First-principles data

PET-OMat-S (machine-learned potential) run on orthorhombic Ga2Al2SbAs3 [Fmm2], strained +5.4% in shear between [001] and [010] finished: energy relative to the unstrained cell = 10.66 meV/atom, shear stress = 2.494 GPa
rev-vdW-DF2 run on LaB6 [Pm-3m], +4.5% shear strain between [110] and [001] finished: computed band gap = 0.00 eV